decomposition of surface-bound BHF to surface-bound BH and fluorine adatom on Mo(321) | harmonic transition-state theory on RPBE//rev-vdW-DF2 | 200 °C forward rate constant, log10(k/s⁻¹): 9.5 | 300 °C forward rate constant, log10(k/s⁻¹): 10.1 | 400 °C forward rate constant, log10(k/s⁻¹): 10.5 | log₁₀(k_−1/s⁻¹), reverse step, per site with θ = 1 for each reacting adsorbate, T = 300 °C: 2.4
bare wurtzite ZnO(10-10), ordered monolayer of the thiol C8H18S (R-SH → RS* + H*, R = octyl, H* on a surface anion), 3.98 molecules per nm², 2 per cell | rev-vdW-DF2 | number of gauche defects in the chains: 0 per cell | average number of molecule–surface bonds: 1.5 per molecule | average S–Zn bond length (molecule–surface): 2.34 Å
tetragonal BaTiO₃(001) film (space group P4mm) between two short-circuited SrO-terminated SrRuO₃(001) electrodes, 17 cation planes thick, ending in TiO2, cubic perovskite SrRuO3 strained to fit the film, abrupt single-domain model, with Hf in place of all the outermost cations at its top interface, polarized away from the top interface | r2SCAN+rVV10 (remark: not checked against measurements) | zero-field polarization along the film normal for the mid-film geometry: 24.6 μC cm⁻² | electric displacement D at the film center: 23.5 μC cm⁻² | out-of-plane strain at the film center relative to bulk with the same in-plane lattice parameters: -0.8 % | mean out-of-plane polar cation–anion off-centring in the bulk material: 0.14 Å
wurtzite aluminium nitride, substitutional B on the Al site adjacent to a missing Al atom, charge -3, atom: B with 4 N at 1.50 to 1.76 Å, part of the defect | HSE06 ΔSCF on r2SCAN geometries (remark: such values missed their lab check, which had only other elements) | B 1s BE shift referenced to the boron-on-aluminum defect with charge 0: -1.76 eV